Computed values

rev-vdW-DF2 run on Ti3Si5C8 (P3m1) finished: enthalpy of formation = 0.45 eV per atom
PET-OMat-S (machine-learned potential) run on SnPd (Pnma) finished: enthalpy of formation = -0.52 eV per atom
DFT (PBEsol) run on Ag6AsPTe8 (Pm) finished: enthalpy of formation = 0.07 eV per atom
SevenNet-l3i5 (machine-learned potential) run on La2Ni4AuSi3 (P-4m2) finished: enthalpy of formation = -0.68 eV per atom
DFT (r2SCAN) run on Pb2Bi2S7 (Imma) finished: enthalpy of formation = -0.16 eV per atom
SCAN run on GaAlO3 (R3m) finished: enthalpy of formation = -2.72 eV per atom
DFT (r2SCAN) run on Ba2NiAl (R3m) finished: enthalpy of formation = -0.12 eV per atom
DFT (PBEsol) run on Nb2FeCo2 (Immm) finished: enthalpy of formation = -0.09 eV per atom